| formula | space group | system | theory | remark | result |
|---|---|---|---|---|---|
| NH3 on EtCp-precovered Rh(111) (1.9 EtCp/nm²) | - | simulation cell of 1.57 nm² in the surface plane | RPBE//rev-vdW-DF2 | the same calculation in rev-vdW-DF2 missed its lab check on clean surfaces | adsorption energy E_ads (negative = bound) -0.04 eV |
| amorphous In2O3 | - | In atom (bonded to 5 O; 3.74 Å from the defect) at an O vacancy holding one H (charge +1; as H on metal; the missing O was bonded to 3 In; nearest metals In at 1.9 Å, In at 2.3 Å, In at 2.4 Å, In at 3.4 Å and In at 4.0 Å) | HSE06 on r2SCAN geometries | such values missed their lab check, which had only other elements; a learned potential made the glass | ¹¹⁵In C_Q -92 MHz |
| •C≡C3 dangling-bond defect centered on a top-layer Si site near the SiO2/4H-SiC{0001} interface (model 4) | - | 0.9 Å into the 4H-SiC from interface 1, the Si face, (0001), of 4H-SiC against SiO2, total charge 0, reaction: C• + H2 → C-H + H | LC-ωPBE | one path at one site in one model; the same calculation in HSE06 missed its lab check | Ea (forward) 0.60 eV; reverse activation energy 0.33 eV; energy of the final state relative to the initial state 0.27 eV |
| CCHCHC(C)C adsorbed on Ir(211) | - | - | RPBE//rev-vdW-DF2 | the same calculation in rev-vdW-DF2 missed its lab check | E_form using CH4 gas and H2 gas as references 8.31 eV |
| a-InGaZnO4 with 6.9 OH/nm² | - | reaction O-Si(SiCl3)Cl2* + H2O → O-Si(SiCl3)Cl(OH)* + HCl (co-reactant's ligand exchange; following O-H* + Si2Cl6 → O-Si(SiCl3)Cl2* + HCl; the grafted Si is bonded to one O of the surface; SiCl3 = trichlorosilyl), 1.16 nm² slab cell | rev-vdW-DF2//r2SCAN+rVV10 | r2SCAN+rVV10 missed its lab check on barriers; one patch of a glass that a learned potential made | reaction barrier starting from an intermediate, E_act 0.86 eV; ETS relative to separated reactants 0.03 eV; activation energy of the reverse reaction starting from an intermediate 0.65 eV; overall barrier height, largest energy difference between any state and a later, higher one, counting desorption 0.86 eV |
| isolated slab with 6 metal-atom layers built from bulk ferroelectric Pca21 ZrO2 in the (001) orientation | - | polar axis c, in-plane lattice relaxed, with areas as cut, with 1 × (OH⁻ added on the positive face and H⁺ added on the negative face) per 27 Å² cell | r2SCAN+rVV10 | not checked against measurements | polar displacement ratio u_mid/u_bulk (mid-film component along u_bulk) 110 %; magnitude of the in-plane cation off-centering relative to the anions at the slab center 0.006 Å; surface-normal component of the polar displacement at mid-thickness (cations vs. anions, toward the positive face) 0.318 Å |
| gaseous RuO(chd)(CO)2 | - | chd: 1,3-cyclohexadiene | ωB97X-D3(BJ) | a species has a lower, rearranged form | permanent dipole moment 3.96 D |
| gallium- and lutetium-codoped wurtzite AlN, with 8.33% and 8.33% of cation sites occupied, respectively | - | zero external stress, random alloy modelled by one Al40Ga4Lu4N48 SQS | r2SCAN+rVV10 | this method missed its lab check | piezoelectric coupling coefficient kt^2 7.5 % |
| LaRhSn | P-62m | r2SCAN structure | LAK + Boltzmann transport with a constant mean free path | not checked against measurements | [ρ(B) − ρ(0)]/ρ(0) (orbital, B ⊥ J, mean of three axes, Bλ = 100 T nm) 2.8 %; [ρ(B) − ρ(0)]/ρ(0) (orbital, B ⊥ J, mean of three axes, Bλ = 1000 T nm) 59 %; longitudinal orbital MR (three-axis average, field × mean free path = 100 T nm) 1.4 %; longitudinal orbital MR (three-axis average, field × mean free path = 1000 T nm) 28 % |
| the reaction CH2NH2* → CH2NH* + H* on N/Ti-terminated TiN(100) | - | - | harmonic transition-state theory on RPBE//rev-vdW-DF2 | - | log10 of the forward rate coefficient in s⁻¹ at 200 °C -0.5; log10 of the forward rate coefficient in s⁻¹ at 300 °C 1.7; log10 of the forward rate coefficient in s⁻¹ at 400 °C 3.2; 300 °C reverse rate constant per site at unit coverages, log10(k/s⁻¹) 5.3 |
| the reaction MoOCl4(g) + 2 H2O(g) → Mo(s) + 3/2 O2(g) + 4 HCl(g) | - | - | RPBE//rev-vdW-DF2 | this method missed its lab check, putting depositions too far uphill | ΔE_elec of reaction 7.76 eV; ΔrG at 200 °C, pi = 1 bar for every gas 5.81 eV; ΔrG at 300 °C, pi = 1 bar for every gas 5.48 eV; ΔrG at 400 °C, pi = 1 bar for every gas 5.15 eV |
| the gas-phase dissociation GeF2I2 → GeF2I + I | - | - | CCSD(T)//ωB97X-D3(BJ) | not checked against measurements | bond dissociation energy at 0 K 2.55 eV |
| the gas-phase dissociative electron attachment e⁻ + TaCl5(PMe3) → TaCl4(PMe3)⁻ + Cl | - | - | B2GP-PLYP-D3(BJ)//ωB97X-D3(BJ) | not checked against measurements | 0 K thermochemical limit for the reaction 2.19 eV |
| hydroxyl-covered wurtzite-type ZnO(0001) bearing 5.6 bridge-bonded OH groups per square nanometer | - | Br atom (bonded to 2 Zn of the surface; accepting an H bond from O) of reacted HBr (split into Br (on Zn) and H (on O)), adsorbed at a surface density of 0.92 × 10¹⁴ per cm² | PBEsol ΔSCF on r2SCAN+rVV10 geometries | its lab check passed, but had no case like this; the slab has an unscreened polarization field; the slab's own field lowers the top's lines by roughly 0.2 eV against the substrate's; other products may be lower | BE(Br 3d5/2) relative to E_vac of the surface prior to adsorption (single-line experimental calibration) 72.35 eV |
| one added water molecule (whole or as two hydroxyls) in amorphous In-Zn oxide (In:Zn = 1:3) | - | at a site beside a void where it rests at charge 0 as two hydroxyls, with O bonded to Zn at 2.05 Å, Zn at 2.10 Å, In at 2.15 Å, and O bonded to Zn at 2.04 Å, Zn at 2.08 Å, Zn at 2.10 Å, Fermi level at the conduction band minimum, against water vapour | HISS | a learned potential made the glass; not checked against measurements, and a related check on crystals missed; without dispersion; one site in one model | formation energy of the defect in the 0 charge state -0.82 eV |
| slab model of the tetragonal HfO2 (101) surface (P42/nmc, free-standing, 6 cation layers) | - | indexed on a 3.6 × 3.6 × 5.2 Å cell, bare, doped with 1 La for Hf and 1 F for O per 45 Å² cell, dopants in the second cation layer | r2SCAN on r2SCAN+rVV10 geometries | not checked against measurements; the doped film is only metastable | solution energy (taking up hexagonal La2O3 and HF and giving off monoclinic HfO2 and H2O) -1.227 eV per La; Δ(E_vac,near − E_vac,far) on doping (faces near to and far from the dopants) 0.41 eV |